Simulation summary

O vacancy decorated with 2 H near the interface of Al₂O₃ on an Ga-terminated GaAs(001) substrate, 0.1 Å into the amorphous Al2O3 from interface 1, the upper cation-terminated (001) face of GaAs against Al2O3 | TASK (remark: one site in one model; one charge is only metastable; the same calculation in HSE06 missed its lab check) | Et − Ev (0/-1), GaAs: 1.97 eV